{"formula": "Al2O3", "sg": "R-3c", "case": "corundum-type structure, in tension along [10-10], other stresses relaxed", "xc": "DFT (r2SCAN)", "length of the most stretched Al–O bond at 0% tensile strain [angstrom]": 1.967, "length of the most stretched Al–O bond at 1% tensile strain [angstrom]": 1.981, "length of the most stretched Al–O bond at 2.5% tensile strain [angstrom]": 2.003, "length of the most stretched Al–O bond at 5% tensile strain [angstrom]": 2.045, "length of the most stretched Al–O bond at 7.5% tensile strain [angstrom]": 2.102, "length of the most stretched Al–O bond at 8.8% tensile strain [angstrom]": 2.147}